Calculated properties

Task: estimate the LDA result for MoWO4F4 (C2/m) (remark: doubtful: it includes the strain energy of another functional's geometry).
Answer: ΔH_mix relative to WO2F2 (Cmcm) and MoO2F2 (Cmcm) 4.283 meV per atom